Simulation summary

## ScBiO4 in Cmmm, +1% biaxial strain in the (010) plane
r²SCAN results
median energy of optical transitions: 6.282 eV
ΔE vs. the undeformed cell: 3.348 meV atom⁻¹
average in-plane stress (tensile positive): 4.424 GPa

## triclinic Ag2Ga2SSe3 in P1, no. 1, P1 ordering, 50% unlike pairs
r²SCAN results
density of states N(E) averaged over approximately E_F ± 0.4 eV: 0.135 states/eV per atom
energy difference ΔE with respect to the C2 ordered configuration: 145.5 meV atom⁻¹

## hexagonal YAu3Si2 in P6/mmm, no. 191
LDA results
density of states N(E) averaged over approximately E_F ± 0.2 eV: 0.407 states/eV per atom

## tetragonal Zr2NiAu3 in P4mm, no. 99
r²SCAN results
V/N: 18 Å³/atom